Computed values

1. low-density a-InGaZnO4 (ρ = 4.75 g/cm³), Zn atom (neighbours O at 1.91, 1.91 and 2.08 Å; H at 1.68 Å; nearest metal Ga at 3.12 Å; 1.68 Å from the defect) at interstitial H (charge -1; as H on metal; nearest metals Zn at 1.7 Å, In at 1.9 Å, In at 3.4 Å, Zn at 3.5 Å and Ga at 3.5 Å): DFT (r2SCAN) (remark: such values missed their lab check; a learned potential made the glass; usually not the lowest form at this charge; includes a lasting rearrangement of the glass) QCC C_Q for Zn-67 -20.9 MHz, quadrupolar asymmetry 0.70